Calculated properties

transition-state theory on ωB97M-V//r2SCAN+rVV10 predicts that the reaction O-H* + SiMe3(NEt2) → O-SiMe2(NEt2)* + CH4 (first ligand exchange) on OH-terminated amorphous SiO<sub>2</sub> (4.1 OH/nm²) (1.45 nm² surface cell) (remark: r2SCAN+rVV10 missed its lab check on barriers; one patch of a glass that a learned potential made) has a log k (base 10, s⁻¹) referenced to the adsorbed state, T = 100 °C of -8.0, a log k (base 10, s⁻¹) referenced to the adsorbed state, T = 200 °C of -3.7, a log k (base 10, s⁻¹) referenced to the adsorbed state, T = 300 °C of -0.8 and a log k (base 10, s⁻¹) referenced to the adsorbed state, T = 400 °C of 1.2.